Sn3SSeTe (space group I4mm), -2% biaxial strain in the (100) plane
functional: CHGNet 0.3.0 (machine-learned potential)
E(ε) − E(0): 0.921 meV atom⁻¹
average in-plane stress (σ_xx + σ_yy)/2 (tensile > 0): -0.236 GPa

high-temperature clinoenstatite (MgSiO3) (space group C2/c), +1% biaxial strain in the (010) plane, other dimensions held
functional: rigid-ion Morse (force field)
E(ε) − E(0): 1.931 meV atom⁻¹
average in-plane stress (σ_xx + σ_yy)/2 (tensile > 0): 2.744 GPa

lithiophilite (LMP), +2.4% biaxial strain in the (001) plane
functional: PET-OMat-S (machine-learned potential)
E(ε) − E(0): 6.751 meV atom⁻¹
average in-plane stress (σ_xx + σ_yy)/2 (tensile > 0): 3.934 GPa

wurtzite gallium(III) nitride (space group No. 186), +4.5% biaxial strain in the (0001) plane
functional: r²SCAN
E(ε) − E(0): 59.15 meV atom⁻¹
average in-plane stress (σ_xx + σ_yy)/2 (tensile > 0): 16.96 GPa

antimony(III) selenide, sheet, +2% biaxial strain in its plane
functional: PET-MAD-S 1.6 (machine-learned potential)
E(ε) − E(0): 2.971 meV atom⁻¹
avg. in-plane σ_2D (tension > 0): 0.585 N/m

Os1 P1 Ti1 (space group No. 189), -3% biaxial strain in the (10-10) plane, other dimensions held
functional: r²SCAN
remark: doubtful
E(ε) − E(0): 50.55 meV atom⁻¹

Cd5S2Se3 (space group C2/m), +6.75% shear strain between [100] and [010]
functional: GGA-PBEsol
E(ε) − E(0): 12.25 meV atom⁻¹
shear stress σ_s: 2.692 GPa

C3 Hf1 Nb4 (space group No. 194), +1.5% biaxial strain in the (0001) plane
functional: PET-OMAD-S (machine-learned potential)
E(ε) − E(0): 6.433 meV atom⁻¹
average in-plane stress (σ_xx + σ_yy)/2 (tensile > 0): 5.063 GPa

27R-silicon carbide, -1.6% uniaxial strain along [1-100]
functional: PET-OMat-S (machine-learned potential)
E(ε) − E(0): 3.842 meV atom⁻¹
σ_uniaxial (tensile > 0): -7.405 GPa

Co1 Zn1 (space group No. 187), +2.25% biaxial strain in the (0001) plane
functional: GGA-PBEsol
remark: doubtful
E(ε) − E(0): 10.12 meV atom⁻¹

2H delafossite copper gallium oxide, -0.5% biaxial strain in the (0001) plane
functional: GGA-PBE
E(ε) − E(0): 0.580 meV atom⁻¹
average in-plane stress (σ_xx + σ_yy)/2 (tensile > 0): -1.335 GPa

rock-salt yttrium mononitride, +1.6% biaxial strain in the (001) plane
functional: DFT-LDA
E(ε) − E(0): 8.657 meV atom⁻¹
average in-plane stress (σ_xx + σ_yy)/2 (tensile > 0): 5.995 GPa

Ga2 In1 O6 Sc1 (space group No. 164), +2% biaxial strain in the (0001) plane, other dimensions held
functional: GGA-PBEsol
E(ε) − E(0): 10.91 meV atom⁻¹
average in-plane stress (σ_xx + σ_yy)/2 (tensile > 0): 7.813 GPa

cubic BaSnO3 (space group Pm-3m), +1% uniaxial strain along [111]
functional: GGA-PBEsol
E(ε) − E(0): 0.920 meV atom⁻¹
σ_uniaxial (tensile > 0): 2.290 GPa

ordered Ga4Sn0.5Ge0.5O8 (space group No. 2), -1% biaxial strain in the (010) plane
functional: MACE-MPA-0+D3(BJ) (machine-learned potential)
E(ε) − E(0): 1.893 meV atom⁻¹
average in-plane stress (σ_xx + σ_yy)/2 (tensile > 0): -2.659 GPa

ordered Hg0.5Zn0.5Se0.5Te0.5 (space group No. 160), +2% uniaxial strain along [11-20], other dimensions held
functional: PET-OMAD-S+D3(BJ) (machine-learned potential)
E(ε) − E(0): 2.733 meV atom⁻¹
σ_uniaxial (tensile > 0): 1.591 GPa

WMo3Te8 (space group Pmm2), +2% biaxial strain in the (010) plane
functional: rev-vdW-DF2
E(ε) − E(0): 9.395 meV atom⁻¹
average in-plane stress (σ_xx + σ_yy)/2 (tensile > 0): 2.834 GPa

Ba2ZrTiO6 (space group P4/mmm), -3% uniaxial strain along [110]
functional: PET-OMAD-S (machine-learned potential)
E(ε) − E(0): 11.05 meV atom⁻¹
σ_uniaxial (tensile > 0): -9.076 GPa

corundum-type rhodium sesquioxide, +0.5% biaxial strain in the (10-10) plane
functional: MACE-MPA-0+D3(BJ) (machine-learned potential)
E(ε) − E(0): 0.501 meV atom⁻¹
average in-plane stress (σ_xx + σ_yy)/2 (tensile > 0): 1.476 GPa

Al1 Ga5 N3 Sb3 (space group No. 6), +1% biaxial strain in the (010) plane
functional: MACE-MPA-0 (machine-learned potential)
E(ε) − E(0): 0.654 meV atom⁻¹
average in-plane stress (σ_xx + σ_yy)/2 (tensile > 0): 0.466 GPa

Ta2O5 (space group Pmmn), -0.5% biaxial strain in the (100) plane
functional: CHGNet 0.3.0+D3(BJ) (machine-learned potential)
E(ε) − E(0): 0.792 meV atom⁻¹
average in-plane stress (σ_xx + σ_yy)/2 (tensile > 0): -1.887 GPa

In1 P2 Tl1 (space group No. 160), +2% biaxial strain in the (11-20) plane, other dimensions held
functional: r²SCAN
E(ε) − E(0): 9.186 meV atom⁻¹
average in-plane stress (σ_xx + σ_yy)/2 (tensile > 0): 2.649 GPa

Hf3 N7 Ti4 (space group No. 166), +1.6% biaxial strain in the (0001) plane
functional: PET-MAD-S 1.6 (machine-learned potential)
E(ε) − E(0): 6.628 meV atom⁻¹
average in-plane stress (σ_xx + σ_yy)/2 (tensile > 0): 6.346 GPa

Ag1 Bi1 Se1 Te1 (space group No. 160), +1.2% biaxial strain in the (11-20) plane
functional: CHGNet 0.3.0 (machine-learned potential)
E(ε) − E(0): 0.134 meV atom⁻¹
average in-plane stress (σ_xx + σ_yy)/2 (tensile > 0): 0.033 GPa